{"formula": "YRhB4", "sg": "Pbam", "case": "neutral B vacancy, site 4h at 0.11 0.55 0.5, B-rich", "xc": "r²SCAN", "defect formation enthalpy ΔH_f [eV]": 1.12}
{"formula": "tetragonal Cr3B2", "sg": "P4/mbm", "case": "(1 0 0) face, half a plane of Cr termination above B", "xc": "r²SCAN", "outward relaxation of surface Cr atoms relative to the slab center [Å]": 0.22}